First-principles data

Q: What does r²SCAN give for CsMgP (P4/nmm)?
A: The formation energy per atom is -0.78 eV/atom.

Task: estimate the SevenNet-l3i5 (machine-learned potential) result for In3AlSb2As2 (C2) (at 2 GPa).
Answer: atomic volume 30.0 Å3/atom

Q: What does r2SCAN0 give for Na3YO3 (Pm-3m) (on the lattice of Na3LaO3)?
A: The calculated band-gap energy is 3.85 eV.

Task: estimate the HISS result for trigonal Rh3NiGa2 (P-3m1, no. 164).
Answer: atomic volume 13.1 Å3/atom